DFT results

| Compound | Symmetry | Case | Method | Result |
|---|---|---|---|---|
| Pd7Si2Y | I4/mmm, No. 139 | neutral O interstitial, 30-atom supercell | SCAN+rVV10 | DOS within ~0.4 eV of EF 0.273 states/eV per atom |
| Al2C(11-20) slab | P-3m1, No. 164 | 7.7 Å thin film | PBEsol | E_vac − EF 4.57 eV |